First-principles data

We ran HSE06 on r2SCAN geometries on an H atom (of a hydroxyl; nearest O at 0.977 and 1.92 Å; its O has Zn at 2.09 Å (which has 4 O), In at 2.28 Å (6 O), In at 2.52 Å (6 O)) at interstitial H (charge +1; as a hydroxyl; nearest metals Zn at 2.4 Å, Zn at 2.6 Å, In at 2.7 Å, Ga at 3.0 Å and In at 3.0 Å) in InGaZnO4 (amorphous, quench rate = 270 K/ps) (remark: such values missed their lab check, which had only other elements; a learned potential made the glass; includes a lasting rearrangement of the glass) and found that its quadrupole coupling C_Q of ²H is 0.261 MHz and its field-gradient asymmetry η is 0.07.